* Sc5AgSeS7 (R3m): HSE06 hybrid DFT excess enthalpy over a mechanical mixture of F-43m Sc5AgS8 and F-43m Sc5AgSe8 1.524 meV/atom